Calculated properties

Crystal; Symmetry; Method; Remark; Total magnetic moment per atom [μB per atom]
tetragonal Dy2 Ge2 In1; P4/mbm; DFT (PBE); 4f moments left out; 0.00
hexagonal In1 Pt2; P63/mmc; DFT (PBE); -; 0.00
Li14Ba2Pt3; R32; r2SCAN meta-GGA; -; 0.00
Pb2HfTiO6; P4mm; HSE06 hybrid DFT; -; 0.00
trigonal potassium hexafluorosilicate; P-3m1; r2SCAN0; -; 0.00
monoclinic Cr1 K1 O8 Ti3; Cm; r2SCAN meta-GGA; -; 0.00
alpha-lead chloride; -; HSE06 hybrid DFT; -; 0.00
K3TlV2O8; P-3m1; r2SCAN meta-GGA; -; 0.00
orthorhombic B2 Hf1 Ir2 Ta2; Cmmm; r2SCAN meta-GGA; -; 0.00
monoclinic Cl5 Fe3 O1; Cm; r2SCAN+rVV10; the magnetic order is undecided; 0.48
orthorhombic Al1 Cr1 Hg1 S4; Imma; r2SCAN meta-GGA; -; 0.00
triclinic F6 Fe1 Os1; P-1; r2SCAN+U; -; 0.00
LaAcTi2O6; Imm2; r2SCAN meta-GGA; the magnetic order is undecided; 0.20
tetragonal Al1 Cl1 Cs2 F4; I4/mcm; r2SCAN meta-GGA; -; 0.00
triclinic F6 Pb1 Sn2; P-1; r2SCAN+rVV10; -; 0.00
orthorhombic Fe5 Ge9 Mg2 Mn4; Cmm2; r2SCAN meta-GGA; -; 0.30
rhombohedral Al3 Li7 Zn10; R3; r2SCAN meta-GGA; -; 0.00
HfNF; Cc; r2SCAN meta-GGA; -; 0.00
NaCl-type copper(I) bromide; -; r2SCAN meta-GGA; -; 0.00
pyrite-type silica; Pa-3; r2SCAN meta-GGA; -; 0.00
CaMnF4; Cmc21; DFT (PBE); -; 0.00
monoclinic Cu2 O2 Pb1; P21/c; r2SCAN meta-GGA; -; 0.00
monoclinic indium(III) chloride; C2/m; DFT (PBE); -; 0.00
trigonal zinc chloride; P-31m; r2SCAN meta-GGA; -; 0.00